Calculated properties

Task: estimate the DFT-r2SCAN result for F on O's site next to interstitial F in bixbyite In2O3 (space group Ia-3) (charge 0) (remark: such values missed their lab check, which had only other elements).
Answer: initial-state In 3d binding-energy shift from the perfect crystal (one atom 1.8 Å from the defect's centre) 0.04 eV, initial-state In 3d binding-energy shift from the perfect crystal (one atom 2.3 Å from the defect's centre) 0.04 eV, initial-state In 3d binding-energy shift from the perfect crystal (one atom 2.7 Å from the defect's centre) 0.24 eV, initial-state In 3d binding-energy shift from the perfect crystal (one atom 3.0 Å from the defect's centre) 0.16 eV, initial-state In 3d binding-energy shift from the perfect crystal (one atom 3.5 Å from the defect's centre) -0.04 eV and initial-state In 3d binding-energy shift from the perfect crystal (one atom 5.3 Å from the defect's centre) -0.20 eV

Q: What does DFT-r2SCAN give for Sn on In's site next to a vacancy of In in InGaZnO4 (space group P2/m) (Ga and Zn ordered in rows, charge -2, on the In site with 6 O at 2.15 to 2.21 Å and the In site with 6 O at 2.17 to 2.23 Å) (remark: such values missed their lab check, which had only other elements)?
A: The initial-state In 3d binding-energy shift from the perfect crystal (one atom 2.8 Å from the defect's centre, the lower in value of 2 sorts there) is -0.72 eV, the initial-state In 3d binding-energy shift from the perfect crystal (one atom 2.8 Å from the defect's centre, the higher in value of 2 sorts there) is -0.63 eV, the initial-state In 3d binding-energy shift from the perfect crystal (one atom 4.2 Å from the defect's centre) is -0.85 eV, the initial-state In 3d binding-energy shift from the perfect crystal (one atom 4.3 Å from the defect's centre) is -0.96 eV and the initial-state In 3d binding-energy shift from the perfect crystal (one atom 4.9 Å from the defect's centre) is -0.95 eV.

Q: What does DFT-r2SCAN give for a phosphorus–indium divacancy (V$_{\mathrm{P}}$–V$_{\mathrm{In}}$) in cubic InP (space group F$\bar{4}$3m) (defect charge of -2) (remark: such values missed their lab check, which had only other elements; one k-point can split like atoms by about 0.3 eV)?
A: The initial-state In 3d binding-energy shift from the perfect crystal (mean over 2 atoms 4.3 Å from the defect's centre, the higher in value of 2 sorts there) is -0.59 eV and the initial-state In 3d binding-energy shift from the perfect crystal (mean over 3 atoms 5.1 Å from the defect's centre) is -0.62 eV.

Q: What does DFT-r2SCAN give for a vacancy of As next to a vacancy of Ga in CuAu-I ordered InGaAs2 (space group P-4m2) (In and Ga in alternate (001) planes (the real alloy is mostly random), charge 0) (remark: such values missed their lab check, which had only other elements; one k-point can split like atoms by about 0.3 eV)?
A: The initial-state In 3d binding-energy shift from the perfect crystal (mean over 2 atoms 3.7 Å from the defect's centre) is 0.76 eV, the initial-state Ga 2p binding-energy shift from the perfect crystal (one atom 3.8 Å from the defect's centre) is 0.55 eV, the initial-state In 3d binding-energy shift from the perfect crystal (one atom 4.2 Å from the defect's centre) is -0.16 eV, the initial-state In 3d binding-energy shift from the perfect crystal (mean over 3 atoms 4.3 Å from the defect's centre) is -0.18 eV, the initial-state Ga 2p binding-energy shift from the perfect crystal (mean over 2 atoms 4.3 Å from the defect's centre) is -0.25 eV and the initial-state In 3d binding-energy shift from the perfect crystal (mean over 2 atoms 5.1 Å from the defect's centre) is -0.24 eV.